First-principles data

With HSE06, we obtain for Ag2CuCdBr6 (P1) a maximum magnitude of the atomic-sphere moment μ(Cu) of 0.56 Bohr magnetons. With r²SCAN, we obtain for AgPdAs2O7 (C2, monoclinic) a ρ_calc of 5.56 g/cm3. With r²SCAN, we obtain for Sr2Rh3PtSb4 (P-4m2, tetragonal) a n(Rh 4d) per atom summed over filled states of 8.6, an E_F-referenced center of mass of the occupied Rh 4d partial DOS of -2.49 eV, a n(Pt 5d) per atom summed over filled states of 9.2, an E_F-referenced center of mass of the occupied Pt 5d partial DOS of -3.55 eV, a n(Sb 5s) per atom summed over filled states of 1.6 and an E_F-referenced center of mass of the occupied Sb 5s partial DOS of -10.09 eV. With r²SCAN, we obtain for KZnInF6 (P-31c, trigonal) a ⟨q_Bader⟩(K) of 0.92 e, a ⟨q_Bader⟩(Zn) of 1.51 e, a ⟨q_Bader⟩(In) of 2.18 e and a ⟨q_Bader⟩(F) of -0.77 e.